Simulation summary

tetragonal KCuH₃ (potassium copper hydride) in I4/mmm / PET-OMat-S (machine-learned potential) (remark: without LO-TO splitting) / highest optical phonon frequency at Γ 1628 cm⁻¹
monoclinic silver tantalate in C2/m, at p = 3 GPa / DFT (r2SCAN) / calculated E_g 2.16 eV
A15 AuV₃, (111) plane strained biaxially by -0.75% / optB88-vdW / density of states within about 0.2 eV of the Fermi energy 1.767 states/eV per atom
orthorhombic Hf₃PAs in Cmcm / DFT (PBEsol) / mean atomic volume 19.0 Å3/atom